DFT results

## potassium metagermanate (C2/c, no. 15)
rev-vdW-DF2 results
remark: doubtful: it includes the strain energy of another functional's geometry
formation energy per atom: -1.74 eV per atom

## VSnTe4 (P2/m, no. 10), shear strain of +2.25% between the [100] and [010] directions
LDA results
magnetization M: 0.00 Bohr magnetons per atom

## orthorhombic perovskite BTO, uniaxial strain ε = -0.8% along [100]
rigid-ion Morse (force field) results
remark: doubtful
strain energy Es: 0.320 meV per atom
axial stress under uniaxial loading (tensile positive): -1.038 GPa

## ordered Sc0.75In0.25N (P2_1/m, no. 11), uniaxial strain ε = +0.75% along [100]
r2SCAN results
cell volume per atom: 11.8 Å3/atom

## WMoPt2 (Pm), +3% uniaxial strain along [001]
r2SCAN results
length of lattice vector a: 5.600 Å
cell parameter along the b axis: 4.462 Å
unit-cell parameter c: 5.775 Å
mass per unit volume: 17.94 g cm⁻³
avg. NN distance rNN: 2.738 Å
shortest W–X distance (X in the first shell): 2.697 Å

## La2RuAlO6 (I4/m), +0.75% biaxial strain in the (001) plane
MACE-MPA-0 (machine-learned potential) results
cell volume per atom: 12.0 Å3/atom

## yttrium pyrosilicate (P2_1/m, no. 11)
revPBE results
harmonic average of the effective mass of holes over crystal directions: 4.242 m0

## SnPtS2Se2 (Pm)
optB86b-vdW results
electron band mass: 0.69 m0